First-principles data

According to r2SCAN, Y₄Ga₂C [I4/mmm] has a plasmonic quality −ε1/ε2 at 633 nm of 0.02, a sunlight absorbed by an opaque piece of 48 %, a daylight through a 10 nm film of 25 %, a width of hyperbolic range of 0.00 eV and a mean interband ε2 from 800 to 2500 nm of 22.
According to r2SCAN, Mn2Pd5Au [Pbam] has a mean Bader basin volume (Mn) of 10.9 Å³, a mean Bader basin volume (Pd) of 16.2 Å³ and a mean Bader basin volume (Au) of 18.4 Å³.